Calculated properties

Crystal, Symmetry, Functional, Remark, Result
hexagonal BTO, -, DFT (r2SCAN), -, ⟨q_Bader⟩(Ba) 1.59 e; ⟨q_Bader⟩(Ti) 2.31 e; ⟨q_Bader⟩(O) -1.30 e
Ba2Hf3O8, #12, r2SCAN shifted to the HSE06 gap, -, direct optical absorption onset E_onset at 1 μm⁻¹ 6.03 eV; calculated onset energy in excess of the band gap E_g 0.33 eV; direct optical absorption onset E_onset at 10 μm⁻¹ 6.51 eV; direct optical absorption coefficient α at λ = 589 nm 0.00 per μm; ideal PCE at 0.5 μm absorber thickness (direct transitions only) 0.0 %
Ho(SO4)(OH), #14, hybrid DFT (HSE06), 4f levels left out, calculated smallest direct gap 7.69 eV
BaMgRhGa2, #123, DFT (r2SCAN), -, electric field gradient V_zz at Ba -0.12 ×10²¹ V/m²; barium electric field gradient (EFG) asymmetry parameter 0.00; absolute value of the nuclear quadrupole coupling constant of barium 0.697 MHz; highest zero-field quadrupole resonance frequency of the Ba nuclei 0.349 MHz; electric field gradient V_zz at Mg -4.23 ×10²¹ V/m²; magnesium electric field gradient (EFG) asymmetry parameter 0.00
NiPt2Au, #123, DFT (r2SCAN), -, ⟨V_Bader⟩(Ni) 9.5 Å3; ⟨V_Bader⟩(Pt) 16.6 Å3; ⟨V_Bader⟩(Au) 16.4 Å3
C13H18N2O2S, #2, r2SCAN+rVV10, -, shortest H–N distance 1.02 Å; shortest C–H distance 1.08 Å; shortest C–N distance 1.28 Å; first-neighbor distance r(C–C) 1.39 Å; shortest O–S distance 1.43 Å
Cs3PaPu2Se6, C2/m, r2SCAN+rVV10, -, Cs 5p orbital occupancy per atom 6.0; occupied Cs 5p band centre relative to E_F -10.31 eV; Pa 6d orbital occupancy per atom 2.4; Pa 5f orbital occupancy per atom 1.8; occupied Pa 5f band centre relative to E_F -1.39 eV; Pu 6d orbital occupancy per atom 1.8
La4PdS7, #12, DFT (r2SCAN), -, Pugh's ratio B/G 2.72; compressional wave velocity 4.50 km/s; shear wave velocity 2.23 km/s; Debye sound velocity v_D 2.51 km/s; Debye temperature 256 K; minimum lattice thermal conductivity κ_min 0.58 W m-1 K-1